compound, symmetry, method, lattice parameter a [angstrom], lattice parameter c [angstrom]
Cs2FeCoF6, P-3m1, PBE+U, 6.456, 5.311